At the DFT-PBEsol level, kagome FeSn (space group P6/mmm) (remark: not the ground state) shows a magnetization M of 0.82 μ_B/atom.
According to PW91, Na2ZnVO4 (sodium zinc vanadium oxide) (space group P-6m2, #187) has a magnetization M of 0.03 μ_B/atom.
At the DFT-r2SCAN level, La2RuScO6 (lanthanum ruthenium scandium oxide) (space group I4/m, #87) (constrained to the La2RuAlO6 lattice) shows a magnetization M of 0.10 μ_B/atom.
According to DFT (LDA), CrBr2 (chromium bromide) (space group P-1, #2) has a magnetization M of 0.00 μ_B/atom.
According to DFT-r2SCAN, VSnS4 (space group Cmmm) (at 3 GPa) has a magnetization M of 0.18 μ_B/atom.
According to DFT-PBE, the Fe-Co-Mn-Ni compound FeCoMnNi (space group Pmmm, #47) (uniaxial strain ∥ [100]: +2%) has a magnetization M of 1.08 μ_B/atom. Measurements on unstrained FeCoMnNi (fcc, Fm-3m) find a saturation moment per atom of 0.19 μB (as-cast, not at 0 K).
According to DFT-PBEsol, the Co-Al compound CoAl (space group R-3m, #166) (↑↓↑↓ spin stacking of (11-20) planes) has a magnetization M of 0.00 μ_B/atom.
At the WC level, MgMn4S6 (magnesium manganese sulfide) (space group R-3, #148) (-3.6% biaxial strain in (0001), no Poisson relaxation) shows a magnetization M of 0.01 μ_B/atom.
At the revPBE level, the Ca-Co-Ag compound Ca2CoAg (space group P4/mmm, #123) (+2% (001) biaxial strain) shows a magnetization M of 0.23 μ_B/atom.
At the DFT-PBEsol level, FeO (space group P42/mmc) (remark: not the ground state) shows a magnetization M of 1.02 μ_B/atom.
At the DFT-PBE level, the Ce-Rh-In compound CeRhIn5 (space group P4/mmm, #123) (-2.4% (001) biaxial strain) shows a magnetization M of 0.12 μ_B/atom.
At the LDA (VWN) level, TiMn2 (space group P63/mmc) shows a magnetization M of 0.00 μ_B/atom.
At the DFT-PBEsol level, HfTiV2O8 (hafnium titanium vanadium oxide) (space group C222, #21) shows a magnetization M of 0.16 μ_B/atom.
At the PBE+U level, KLaCrO3 (potassium lanthanum chromium oxide) (space group C2, #5) (+2.4% (001) biaxial strain) shows a magnetization M of 0.00 μ_B/atom.
At the LAK level, Fe4PtNi5 (space group P2/m) shows a magnetization M of 1.57 μ_B/atom.
According to DFT-PBE, Ru2Co2PtAl5 (space group P4mm) (+2.4% uniaxial strain along [001], other dimensions held) has a magnetization M of 0.03 μ_B/atom.
At the AM05 level, TiZrCrN3 (titanium zirconium chromium nitride) (space group P3m1, #156) shows a magnetization M of 0.00 μ_B/atom.
According to DFT-PBE, Mg6CdFeO8 (magnesium cadmium iron oxide) (space group P4/mmm, #123) has a magnetization M of 0.25 μ_B/atom.
According to r2SCAN+rVV10, TiVI6 (titanium vanadium iodide) (space group P-31m, #162) (uniaxial strain ∥ [0001]: +1%) has a magnetization M of 0.38 μ_B/atom.
At the LAK level, the Mn-Fe compound MnFe2 (space group Fmmm, #69) shows a magnetization M of 2.83 μ_B/atom.
According to DFT-r2SCAN, Ba3SrCr4O12 (barium strontium chromium oxide) (space group Pmmm, #47) has a magnetization M of 0.40 μ_B/atom.
At the DFT-PBEsol level, FeCoO2 (iron cobalt oxide) (space group P3m1, #156) (uniaxial strain ∥ [0001]: +1.5%) shows a magnetization M of 1.75 μ_B/atom.
According to DFT-r2SCAN, VNiSi (vanadium nickel silicide) (space group F-43m, #216) has a magnetization M of 0.33 μ_B/atom.
According to WC, Pr3InO (praseodymium indium oxide) (space group Pm-3m, #221) has a magnetization M of 1.45 μ_B/atom.